First-principles data

Zn3NF3 (Pm-3m)
functional: r²SCAN
r2SCAN electronic dielectric constant: 3.79